{"formula": "amorphous S-Ge-As-Se (31 at.% Ge, 18 at.% As and 10 at.% Se, balance S)", "xc": "r2SCAN with HSE06's shift", "remark": "a learned potential made the glass", "index of refraction at 1550 nm": 2.700}
{"formula": "amorphous Te-Se-Ge-S (22 at.% Se, 10 at.% Ge and 10 at.% S, balance Te)", "xc": "r2SCAN with HSE06's shift", "remark": "a learned potential made the glass", "index of refraction at 1550 nm": 3.976}